Simulation summary

GGA-PBEsol gives Sc3Cu (space group Immm) a D(E) averaged from about 0.4 eV below to about 0.4 eV above E$_F$ of 1.205 states/eV per atom.